Computed values

With HISS, we obtain for a nearest-neighbor Fᵢ–Hf_Si pair in α-quartz silica (P3₂21, no. 154) (spin-polarized, total moment 0 μB at charge state +1 and 1 μB at charge state 0, not the lowest-energy structure but a metastable one at charge state 0) (remark: it has rearranged away from the named sites; the same atoms are lower as another defect; a lower electronic state was found; such values missed their lab check) an E_rel (q = +1, from the q = 0 geometry) of 3.10 eV and an E_rel (q = 0, from the q = +1 geometry) of 7.17 eV. With HISS, we obtain for Ru_Ti in rutile (titanium dioxide) (spin-polarized, total moment 3 μB at charge state +1 and 2 μB at charge state 0, not the lowest-energy structure but a metastable one at charge state +1) (remark: depends on the cell's size; such values missed their lab check) an E_rel (q = +1, from the q = 0 geometry) of 0.90 eV, a Huang–Rhys factor in charge state +1, starting from the geometry of charge state 0 of 13, an effective vibrational quantum ħΩ at charge +1 along the generalized coordinate Q between charge states +1 and 0 of 62 meV, an E_rel (q = 0, from the q = +1 geometry) of 0.92 eV, a Huang–Rhys factor in charge state 0, starting from the geometry of charge state +1 of 14 and an effective vibrational quantum ħΩ at charge 0 along the generalized coordinate Q between charge states +1 and 0 of 61 meV. Calculations on Co_Y in bixbyite yttrium oxide (Y site with O coordination number 6 and average bond distance 2.28 Å, supercell moment 5 μB for charge +3, 6 μB for charge +2) with HISS (remark: the same atoms are lower as another defect; may be a broken-symmetry spin state; the spin is unsure; a lower electronic state was found; such values missed their lab check) yield an E_rel (q = +3, from the q = +2 geometry) of 1.36 eV, a Huang–Rhys factor in charge state +3, starting from the geometry of charge state +2 of 37, an effective vibrational quantum ħΩ at charge +3 along the generalized coordinate Q between charge states +3 and +2 of 33 meV, an E_rel (q = +2, from the q = +3 geometry) of 1.42 eV, a Huang–Rhys factor in charge state +2, starting from the geometry of charge state +3 of 37 and an effective vibrational quantum ħΩ at charge +2 along the generalized coordinate Q between charge states +3 and +2 of 34 meV. Calculations on Ir_In in cubic indium oxide (In site with O coordination number 6 and average bond distance 2.18 Å, supercell moment 1 μB for charge +1, 0 μB for charge 0) with DD-r²SCAN (remark: such values missed their lab check) yield an E_rel (q = +1, from the q = 0 geometry) of 0.74 eV, a Huang–Rhys factor in charge state +1, starting from the geometry of charge state 0 of 14, an effective vibrational quantum ħΩ at charge +1 along the generalized coordinate Q between charge states +1 and 0 of 50 meV, an E_rel (q = 0, from the q = +1 geometry) of 0.76 eV, a Huang–Rhys factor in charge state 0, starting from the geometry of charge state +1 of 14 and an effective vibrational quantum ħΩ at charge 0 along the generalized coordinate Q between charge states +1 and 0 of 48 meV. With HISS, we obtain for As on Ge's site next to a vacancy of Ge in diamond-cubic Ge (Fd-3m) (net spin 1 μB at charge 0 and 0 μB at charge -1) (remark: the spin is unsure; a lower electronic state was found; such values missed their lab check) an E_rel (q = 0, from the q = -1 geometry) of 0.20 eV, a Huang–Rhys factor in charge state 0, starting from the geometry of charge state -1 of 16, an effective vibrational quantum ħΩ at charge 0 along the generalized coordinate Q between charge states 0 and -1 of 12 meV, an E_rel (q = -1, from the q = 0 geometry) of 0.23 eV, a Huang–Rhys factor in charge state -1, starting from the geometry of charge state 0 of 16 and an effective vibrational quantum ħΩ at charge -1 along the generalized coordinate Q between charge states 0 and -1 of 14 meV. With r2SCAN, we obtain for a nearest-neighbor Sn_In–N_O pair in IGZO (InGaZnO₄) (P2/m, no. 10) (ordered cation arrangement, In site coordinated by 6 O (mean bond 2.19 Å), O site coordinated by 1 Ga + 3 In (mean bond 2.15 Å), magnetization 1 μB in the +3 charge state and 2 μB in the +2 charge state, metastable geometry in the +2 charge state) (remark: it has rearranged away from the named sites; one charge is never the lowest (negative U); the pair isn't bound at some charges; such values missed their lab check) an E_rel (q = +3, from the q = +2 geometry) of 1.20 eV. With DD-r²SCAN, we obtain for a nearest-neighbor Fᵢ–P_N pair in α-gallium nitride (spin-polarized, total moment 1 μB at charge state +2 and 0 μB at charge state +1, not the lowest-energy structure but a metastable one at charge state +1) (remark: it has rearranged away from the named sites; one charge is never the lowest (negative U); such values missed their lab check) an E_rel (q = +2, from the q = +1 geometry) of 0.79 eV, a Huang–Rhys factor in charge state +2, starting from the geometry of charge state +1 of 26, an effective vibrational quantum ħΩ at charge +2 along the generalized coordinate Q between charge states +2 and +1 of 27 meV, an E_rel (q = +1, from the q = +2 geometry) of 0.65 eV, a Huang–Rhys factor in charge state +1, starting from the geometry of charge state +2 of 21 and an effective vibrational quantum ħΩ at charge +1 along the generalized coordinate Q between charge states +2 and +1 of 26 meV. With r2SCAN, we obtain for Mo on Zn's site in wurtzite ZnO (P63mc) (net spin 0 μB at charge +4 and 1 μB at charge +3) (remark: an unsure charge correction; one charge would lose its carrier to a band; such values missed their lab check) an E_rel (q = +4, from the q = +3 geometry) of 0.82 eV, a Huang–Rhys factor in charge state +4, starting from the geometry of charge state +3 of 29, an effective vibrational quantum ħΩ at charge +4 along the generalized coordinate Q between charge states +4 and +3 of 24 meV, an E_rel (q = +3, from the q = +4 geometry) of 0.94 eV, a Huang–Rhys factor in charge state +3, starting from the geometry of charge state +4 of 32 and an effective vibrational quantum ħΩ at charge +3 along the generalized coordinate Q between charge states +4 and +3 of 25 meV. With HSE06, we obtain for Si on La's site in hexagonal La2O3 (P-3m1) (net spin 0 μB at charge +1 and 1 μB at charge 0) (remark: one charge is never the lowest (negative U); depends on the cell's size; such values missed their lab check) an E_rel (q = +1, from the q = 0 geometry) of 1.07 eV, a Huang–Rhys factor in charge state +1, starting from the geometry of charge state 0 of 36, an effective vibrational quantum ħΩ at charge +1 along the generalized coordinate Q between charge states +1 and 0 of 25 meV and an effective vibrational quantum ħΩ at charge 0 along the generalized coordinate Q between charge states +1 and 0 of 24 meV. With DD-r²SCAN, we obtain for a nearest-neighbor P_Si–Ge_Si pair in β-silicon nitride (spin-polarized, total moment 0 μB at charge state -1 and 1 μB at charge state -2, not the lowest-energy structure but a metastable one at charge state -2) (remark: it has rearranged away from the named sites; one charge is never the lowest (negative U); such values missed their lab check) an E_rel (q = -1, from the q = -2 geometry) of 1.62 eV, a Huang–Rhys factor in charge state -1, starting from the geometry of charge state -2 of 36, an effective vibrational quantum ħΩ at charge -1 along the generalized coordinate Q between charge states -1 and -2 of 41 meV, an E_rel (q = -2, from the q = -1 geometry) of 1.25 eV, a Huang–Rhys factor in charge state -2, starting from the geometry of charge state -1 of 28 and an effective vibrational quantum ħΩ at charge -2 along the generalized coordinate Q between charge states -1 and -2 of 40 meV. Calculations on a nearest-neighbor V_O–V_O pair in monoclinic hafnium oxide (P2₁/c, no. 14) (O sites with 4 Hf ligands, mean bond length 2.20 Å, and 4 Hf ligands, mean bond length 2.20 Å, net spin moment 1 μB when the charge is -1 and 0 μB when it is -2) with r2SCAN (remark: the spin is unsure; such values missed their lab check) yield an E_rel (q = -1, from the q = -2 geometry) of 0.56 eV, a Huang–Rhys factor in charge state -1, starting from the geometry of charge state -2 of 13, an effective vibrational quantum ħΩ at charge -1 along the generalized coordinate Q between charge states -1 and -2 of 28 meV, an E_rel (q = -2, from the q = -1 geometry) of 0.51 eV, a Huang–Rhys factor in charge state -2, starting from the geometry of charge state -1 of 12 and an effective vibrational quantum ħΩ at charge -2 along the generalized coordinate Q between charge states -1 and -2 of 27 meV. Calculations on vanadium (V, which isn't a vacancy) on Si's site next to interstitial H in 4H-SiC (P63mc) (on the hexagonal site of Si, net spin 2 μB at charge 0 and 1 μB at charge -1, in a metastable form at charge 0) with r2SCAN (remark: a lower electronic state was found; from an extrapolated curve; such values missed their lab check) yield an E_rel (q = -1, from the q = 0 geometry) of 1.53 eV. Calculations on B_Be in bromellite (beryllium oxide) (overall spin moment 0 μB when the defect charge is -1, 1 μB when it is -2) with r2SCAN (remark: it has rearranged away from the named sites; one charge is never the lowest (negative U); from an extrapolated curve; such values missed their lab check) yield an E_rel (q = -2, from the q = -1 geometry) of 3.78 eV and a Huang–Rhys factor in charge state -2, starting from the geometry of charge state -1 of 67. Calculations on N on As's site next to interstitial H in zinc-blende GaAs (F-43m) (net spin 1 μB at charge 0 and 0 μB at charge -1, in a metastable form at charge 0) with r2SCAN (remark: such values missed their lab check) yield an E_rel (q = -1, from the q = 0 geometry) of 0.70 eV. Calculations on Wᵢ in α-alumina (overall spin moment 0 μB when the defect charge is +4, 1 μB when it is +3) with HSE06 (remark: the same atoms are lower as another defect; one charge is never the lowest (negative U); the spin is unsure; it has rearranged away from the named sites; such values missed their lab check) yield an E_rel (q = +4, from the q = +3 geometry) of 1.17 eV, a Huang–Rhys factor in charge state +4, starting from the geometry of charge state +3 of 21, an effective vibrational quantum ħΩ at charge +4 along the generalized coordinate Q between charge states +4 and +3 of 44 meV, an E_rel (q = +3, from the q = +4 geometry) of 1.17 eV, a Huang–Rhys factor in charge state +3, starting from the geometry of charge state +4 of 21 and an effective vibrational quantum ħΩ at charge +3 along the generalized coordinate Q between charge states +4 and +3 of 44 meV. With HISS, we obtain for P_Si in zircon (ZrSiO₄) (spin-polarized, total moment 1 μB at charge state 0 and 0 μB at charge state -1, not the lowest-energy structure but a metastable one at charge state 0) (remark: one charge is never the lowest (negative U); it has rearranged away from the named sites; a lower electronic state was found; such values missed their lab check) an E_rel (q = 0, from the q = -1 geometry) of 3.09 eV and an E_rel (q = -1, from the q = 0 geometry) of 2.43 eV. With r2SCAN, we obtain for a nearest-neighbor Sb_Si–C_Si pair in diamond cubic silicon (overall spin moment 1 μB when the defect charge is 0, 0 μB when it is -1) (remark: one charge would lose its carrier to a band; from an extrapolated curve; such values missed their lab check) an E_rel (q = -1, from the q = 0 geometry) of 0.12 eV and a Huang–Rhys factor in charge state -1, starting from the geometry of charge state 0 of 4.8. Calculations on interstitial H in Cu2O (Pn-3m) (net spin 0 μB at charge +1 and 1 μB at charge 0, in a metastable form at charge 0) with HISS (remark: from an extrapolated curve; such values missed their lab check) yield an E_rel (q = 0, from the q = +1 geometry) of 0.85 eV. Calculations on a nearest-neighbor V_C–Sn_C pair in carbon (C) (Fd3̄m, no. 227) (overall spin moment 1 μB when the defect charge is +1, 2 μB when it is 0) with HISS (remark: such values missed their lab check) yield an E_rel (q = +1, from the q = 0 geometry) of 0.05 eV, a Huang–Rhys factor in charge state +1, starting from the geometry of charge state 0 of 0.43, an effective vibrational quantum ħΩ at charge +1 along the generalized coordinate Q between charge states +1 and 0 of 119 meV, an E_rel (q = 0, from the q = +1 geometry) of 0.05 eV, a Huang–Rhys factor in charge state 0, starting from the geometry of charge state +1 of 0.43 and an effective vibrational quantum ħΩ at charge 0 along the generalized coordinate Q between charge states +1 and 0 of 121 meV. Calculations on Au_Al in wurtzite aluminum nitride (overall spin moment 2 μB when the defect charge is 0, 1 μB when it is -1) with HSE06 (remark: such values missed their lab check) yield an E_rel (q = 0, from the q = -1 geometry) of 0.53 eV, a Huang–Rhys factor in charge state 0, starting from the geometry of charge state -1 of 13, an effective vibrational quantum ħΩ at charge 0 along the generalized coordinate Q between charge states 0 and -1 of 28 meV, an E_rel (q = -1, from the q = 0 geometry) of 0.56 eV, a Huang–Rhys factor in charge state -1, starting from the geometry of charge state 0 of 14 and an effective vibrational quantum ħΩ at charge -1 along the generalized coordinate Q between charge states 0 and -1 of 30 meV. With HSE06, we obtain for Cr_Zn in zinc-blende ZnSe (F4̄3m, no. 216) (overall spin moment 3 μB when the defect charge is +1, 4 μB when it is 0) (remark: such values missed their lab check) an E_rel (q = +1, from the q = 0 geometry) of 0.33 eV, a Huang–Rhys factor in charge state +1, starting from the geometry of charge state 0 of 21, an effective vibrational quantum ħΩ at charge +1 along the generalized coordinate Q between charge states +1 and 0 of 14 meV, an E_rel (q = 0, from the q = +1 geometry) of 0.36 eV, a Huang–Rhys factor in charge state 0, starting from the geometry of charge state +1 of 22 and an effective vibrational quantum ħΩ at charge 0 along the generalized coordinate Q between charge states +1 and 0 of 15 meV. With DD-r²SCAN, we obtain for a vacancy of Ge in α-quartz GeO2 (P3121) (net spin 0 μB at charge -2 and 1 μB at charge -3, in a metastable form at charge -2) (remark: a lower electronic state was found; one charge is never the lowest (negative U); an unsure charge correction; from an extrapolated curve; such values missed their lab check) an E_rel (q = -3, from the q = -2 geometry) of 1.35 eV. With DD-r²SCAN, we obtain for F on O's site in cubic Sc2O3 (Ia-3) (net spin 0 μB at charge +1 and 1 μB at charge 0) (remark: from an extrapolated curve; such values missed their lab check) an E_rel (q = 0, from the q = +1 geometry) of 1.16 eV and a Huang–Rhys factor in charge state 0, starting from the geometry of charge state +1 of 24. With HSE06, we obtain for Tc_Ti in tetragonal strontium titanate (overall spin moment 3 μB when the defect charge is 0, 2 μB when it is -1) (remark: depends on the cell's size; may include a distortion of the host itself; such values missed their lab check) an E_rel (q = 0, from the q = -1 geometry) of 0.69 eV, a Huang–Rhys factor in charge state 0, starting from the geometry of charge state -1 of 16, an effective vibrational quantum ħΩ at charge 0 along the generalized coordinate Q between charge states 0 and -1 of 31 meV, an effective vibrational quantum ħΩ at charge -1 along the generalized coordinate Q between charge states 0 and -1 of 29 meV and an emission bandwidth at 0 K for hole capture by a center of charge -1 of 0.47 eV. Calculations on In_P in ZB indium phosphide (overall spin moment 1 μB when the defect charge is -1, 0 μB when it is -2) with HSE06 (remark: such values missed their lab check) yield an E_rel (q = -1, from the q = -2 geometry) of 0.24 eV, a Huang–Rhys factor in charge state -1, starting from the geometry of charge state -2 of 16, an effective vibrational quantum ħΩ at charge -1 along the generalized coordinate Q between charge states -1 and -2 of 13 meV, an E_rel (q = -2, from the q = -1 geometry) of 0.26 eV, a Huang–Rhys factor in charge state -2, starting from the geometry of charge state -1 of 16 and an effective vibrational quantum ħΩ at charge -2 along the generalized coordinate Q between charge states -1 and -2 of 15 meV. With DD-r²SCAN, we obtain for Mn_B in c-boron nitride (overall spin moment 4 μB when the defect charge is 0, 5 μB when it is -1) (remark: such values missed their lab check) an E_rel (q = 0, from the q = -1 geometry) of 0.57 eV, a Huang–Rhys factor in charge state 0, starting from the geometry of charge state -1 of 5.3, an effective vibrational quantum ħΩ at charge 0 along the generalized coordinate Q between charge states 0 and -1 of 96 meV, an E_rel (q = -1, from the q = 0 geometry) of 0.60 eV, a Huang–Rhys factor in charge state -1, starting from the geometry of charge state 0 of 5.5 and an effective vibrational quantum ħΩ at charge -1 along the generalized coordinate Q between charge states 0 and -1 of 99 meV. Calculations on interstitial C in monoclinic ZrO2 (P21/c) (net spin 1 μB at charge +1 and 0 μB at charge 0) with DD-r²SCAN (remark: one charge is never the lowest (negative U); such values missed their lab check) yield an E_rel (q = +1, from the q = 0 geometry) of 1.43 eV, a Huang–Rhys factor in charge state +1, starting from the geometry of charge state 0 of 29, an effective vibrational quantum ħΩ at charge +1 along the generalized coordinate Q between charge states +1 and 0 of 45 meV, an E_rel (q = 0, from the q = +1 geometry) of 1.42 eV, a Huang–Rhys factor in charge state 0, starting from the geometry of charge state +1 of 24 and an effective vibrational quantum ħΩ at charge 0 along the generalized coordinate Q between charge states +1 and 0 of 55 meV. Calculations on a vacancy of Zn in zinc-blende ZnS (F-43m) (net spin 1 μB at charge +1 and 0 μB at charge 0) with HISS (remark: such values missed their lab check) yield an E_rel (q = +1, from the q = 0 geometry) of 0.47 eV, a Huang–Rhys factor in charge state +1, starting from the geometry of charge state 0 of 25, an effective vibrational quantum ħΩ at charge +1 along the generalized coordinate Q between charge states +1 and 0 of 17 meV, an E_rel (q = 0, from the q = +1 geometry) of 0.61 eV, a Huang–Rhys factor in charge state 0, starting from the geometry of charge state +1 of 31 and an effective vibrational quantum ħΩ at charge 0 along the generalized coordinate Q between charge states +1 and 0 of 18 meV. With HSE06, we obtain for Al_Hf in ordered Hf₀.₅Zr₀.₅O₂ (Pc, no. 7) (overall spin moment 1 μB when the defect charge is 0, 0 μB when it is -1) (remark: the same atoms are lower as another defect; from an extrapolated curve; such values missed their lab check) an E_rel (q = 0, from the q = -1 geometry) of 1.27 eV and a Huang–Rhys factor in charge state 0, starting from the geometry of charge state -1 of 37. With HISS, we obtain for Y_Sn in rutile tin dioxide (P4₂/mnm, no. 136) (overall spin moment 2 μB when the defect charge is +1, 1 μB when it is 0) (remark: such values missed their lab check) an E_rel (q = +1, from the q = 0 geometry) of 1.38 eV, a Huang–Rhys factor in charge state +1, starting from the geometry of charge state 0 of 46, an effective vibrational quantum ħΩ at charge +1 along the generalized coordinate Q between charge states +1 and 0 of 26 meV, an E_rel (q = 0, from the q = +1 geometry) of 1.48 eV, a Huang–Rhys factor in charge state 0, starting from the geometry of charge state +1 of 45 and an effective vibrational quantum ħΩ at charge 0 along the generalized coordinate Q between charge states +1 and 0 of 29 meV.